Simulation summary

Ba2 O3 Sr1 [Fddd] was studied in SCAN, where its computed largest energy gap near the Fermi level equals 2.683 eV and its computed energy gap between occupied and unoccupied states equals 2.683 eV.